- orthorhombic AlZrTa [Cmme]: PET-OMAD-S (machine-learned potential) lowest optical phonon at the zone centre (negative if imaginary) 38.26 cm⁻¹
- VCu3 [I4/mmm], on the lattice of VNi3: BLYP computed band gap 0.00 eV
- HgZnCdSe3 [Cc]: PET-OMat-S (machine-learned potential) volume 27.9 Å³/atom
- monoclinic K3Y2LuTe6 [C2/m]: DFT-PBEsol mean electronic relative permittivity 6.944, long-wavelength refractive index (mean over directions) 2.635
- rhombohedral Ti3Si4C7 [R3m], -2% biaxial strain in the (10-10) plane: r2SCAN+D3(BJ) energy relative to the unstrained cell 12.98 meV/atom, mean in-plane stress, positive in tension -9.353 GPa
- full-Heusler TaFe2Al [Fm-3m], +2.4% biaxial strain in the (110) plane: DFT-HSE06 computed smallest direct gap 1.413 eV
- trigonal TiPt2S2Se4 [P3m1], -1.5% biaxial strain in the (0001) plane, other dimensions held: optB88-vdW density of states within about 0.2 eV of the Fermi level 0.237 states/eV per atom
- orthorhombic MgSiN2 [Pna21], +1.6% biaxial strain in the (001) plane, other dimensions held: MS0 energy relative to the unstrained cell 7.093 meV/atom, mean in-plane stress, positive in tension 7.169 GPa
- tetragonal SrAg2PbS4 [I-42m], +0.75% uniaxial strain along [100]: DFT-PBEsol volume 22.8 Å³/atom
- hexagonal W4AlC2As [P-6m2]: rVV10 density of states within about 0.2 eV of the Fermi level 0.593 states/eV per atom
- tetragonal AgAlSe2 [P-4m2], +1.2% biaxial strain in the (001) plane: PBEsol on HSE06 bands + SOC electron mobility at 300 K (mean over directions) 616.6 cm²/(V s), electron mobility at 300 K (in the strained plane, on average) 624.0 cm²/(V s), electron mobility at 300 K (normal to the strained plane) 601.9 cm²/(V s), hole mobility at 300 K (mean over directions) 43.79 cm²/(V s), hole mobility at 300 K (in the strained plane, on average) 42.02 cm²/(V s), hole mobility at 300 K (normal to the strained plane) 47.32 cm²/(V s)
- monoclinic ZrMoS4 [Pm], -1.5% biaxial strain in the (001) plane: DFT (LDA) density of states within about 0.2 eV of the Fermi level 0.612 states/eV per atom, energy relative to the unstrained cell 5.721 meV/atom, mean in-plane stress, positive in tension -3.499 GPa
- cubic PdAl2 [Fm-3m]: HSEsol (remark: doubtful) density of states within about 0.4 eV of the Fermi level 0.348 states/eV per atom
- Ga2PN [P4/mmm], +2.4% biaxial strain in the (001) plane, other dimensions held: DFT-PBEsol (remark: without LO-TO splitting) top optical phonon 390 cm-1
- Ti4GaC2S [P-6m2]: DFT-PBEsol bulk modulus 167 GPa
- monoclinic Tl2PbICl3 [Cm]: SevenNet-0 (machine-learned potential) elastic Debye temperature 71.57 K